According to r2SCAN, GdNaSe$_{2}$ (R$\bar{3}$m, No. 166) has a volume per atom of 26.1 Å3/atom.